r2SCAN+rVV10 predicts that the P6$_3$/mmc InSe(0001)/R$\bar{3}$m Al$_4$C$_3$(0001) interface has a work of separation W$_{sep}$ of 0.325 J m-2, a shortest film–substrate distance of 3.16 angstrom and an interface dipole barrier of 0.0995 eV.
r2SCAN+rVV10 predicts that the P4$_2$/nmc ZrO$_2$(001)/I4$_1$/amd BaCu$_2$O$_2$(001) interface has a work of separation W$_{sep}$ of 0.719 J m-2, a shortest film–substrate distance of 1.82 angstrom and an interface dipole barrier of 0.161 eV.
r2SCAN+rVV10 gives P-3m1 Pr2O3(0001) on I4/mmm Ca4As2O(001) a work of separation W$_{sep}$ of 0.934 J m-2, a shortest film–substrate distance of 2.24 angstrom and an interface dipole barrier of 0.205 eV.
r2SCAN+rVV10 gives the I4/mmm Ca$_4$As$_2$O(001)/Pm$\bar{3}$m BaZrO$_3$(100) interface a work of separation W$_{sep}$ of 1.27 J m-2, a shortest film–substrate distance of 2.33 angstrom and an interface dipole barrier of 1.19 eV.
r2SCAN+rVV10 predicts that the Pnma Ni$_3$B(010)/R$\bar{3}$m Ba$_3$Nb$_2$O$_8$(0001) interface (remark: this method failed a lab check: work of separation) has a work of separation W$_{sep}$ of 1.22 J m-2.
r2SCAN+rVV10 gives the P2$_1$3 CoSi(110)/F$\bar{4}$3m BeSe(110) interface (remark: this method failed a lab check: work of separation) a work of separation W$_{sep}$ of 0.600 J m-2.
r2SCAN+rVV10 predicts that P31c Ge3N4(10-10) on P21/c ZrO2(111) has a work of separation W$_{sep}$ of 1.59 J m-2, a shortest film–substrate distance of 1.76 angstrom and an interface dipole barrier of 0.618 eV.
r2SCAN+rVV10 gives the Fm$\bar{3}$m Co$_2$FeSi(111)/P6$_3$/mmc Ru(0001) interface, lattice match 2 a work of separation W$_{sep}$ of 4.71 J m-2, a shortest film–substrate distance of 2.33 angstrom and a junction contact potential of -0.806 eV.